Computed values

Q: What does r2SCAN+U shifted to the HSE06 gap give for FeTi4(PO4)6 (space group C2)?
A: The refractive index at long wavelengths is 1.86, the electronic permittivity is 3.46, the refractive index at 589 nm is 1.92, the birefringence at long wavelengths is 0.006, the birefringence at 589 nm is 0.008 and the Abbe number is 17.

Q: What does GW (G₀W₀@r2SCAN) give for Ag3Fe(AsO4)2 (space group C2/m)?
A: The calculated least direct gap is 2.90 eV, the calculated band gap with spin-orbit coupling is 2.86 eV, the quasiparticle weight at valence top is 0.73 and the quasiparticle weight at conduction bottom is 0.62.

Q: What does r²SCAN give for Hf2PdZn3 (space group P6/mmm)?
A: The unscreened plasma energy of free electrons is 4.04 eV, the least unscreened plasma energy over polarisations is 3.24 eV, the lowest plasmon is 14.24 eV, the plasmonic quality −ε1/ε2 at 633 nm is 0.10, the sunlight absorbed by an opaque piece is 41 % and the daylight through a 10 nm film is 27 %.

Task: estimate the HSE result for Mg2ZrTiN4 (space group P2/m).
Answer: calculated least direct gap 1.56 eV and calculated band gap with spin-orbit coupling 1.56 eV

Q: What does r2SCAN+rVV10 give for BaCaSnSb2 (space group Cmc21)?
A: The energy above hull is 62 meV/atom, the cohesive energy is 3.58 eV/atom, the density is 5.13 g/cm³ and the formation energy with spin-orbit coupling is -0.883 eV/atom.

Q: What does r²SCAN give for Hf2TiNbC4 (space group P2/m)?
A: The plasma frequency is 5.27 eV, the rms Fermi velocity is 7.78 ×10⁵ m/s, the resistivity times mean free path is 13.9 ×10⁻¹⁶ Ω m², the lowest plasma frequency is 5.24 eV, the highest plasma frequency is 5.30 eV and the resistivity times mean free path along best axis is 13.7 ×10⁻¹⁶ Ω m².

Task: estimate the r2SCAN+U result for MnIn2F6 (space group P-1).
Answer: elastic constant (C11) 58.5 GPa, elastic constant (C12) 48.5 GPa, elastic constant (C13) 43.9 GPa, elastic constant (C22) 116 GPa, elastic constant (C23) 52.7 GPa and elastic constant (C33) 129 GPa

Task: estimate the r2SCAN+rVV10 result for C8H8N2 (space group P212121).
Answer: electron density of states mass 2.2 m_e, effective density of conduction states at 300 K 8.4e+19 per cm³, distance to the next conduction band 0.00 eV, hole mass 7.0 m_e, hole density of states mass 6.6 m_e and effective density of valence states at 300 K 4.2e+20 per cm³

Task: estimate the r²SCAN result for Hf5Zr (space group P-62m).
Answer: volume 22.6 Å³ per atom

Q: What does r²SCAN give for Hf2TiNi2 (space group P4/mbm)?
A: The absorption of a small sphere in water (400 to 700 nm) is 17 μm²/μm³ and the absorption of a small sphere in water (700 to 1350 nm) is 4.4 μm²/μm³.

Task: estimate the r²SCAN result for Ca2PdZn4Ga3 (space group P-4m2).
Answer: interband ε2 (0.5 eV) 83, interband ε2 (0.75 eV) 57, interband ε2 (1 eV) 33, interband ε2 (1.25 eV) 25, interband ε2 (1.5 eV) 23 and interband ε2 (2 eV) 15

Q: What does r²SCAN give for TiPd4Pt (space group Cmmm) (remark: metallic, and in good metals electrons carry most of the heat)?
A: The bulk over shear modulus is 2.55, the longitudinal sound speed is 4.95 km/s, the transverse sound speed is 2.51 km/s, the mean sound speed is 2.81 km/s, the Debye temperature is 340 K and the minimum lattice thermal conductivity is 0.92 W/(m K).